Computed values

| formula | symmetry | system | method | calculated band gap [eV] |
|---|---|---|---|---|
| (010) Rb2TiF5 surface | Immm, orthorhombic | thickness t = 6.3 Å | PBEsol+SOC | 0.0 |
| (11-20) Zr4InGeN2 surface | P-6m2, hexagonal | thickness t = 4.9 Å | HSE06 | 0.0 |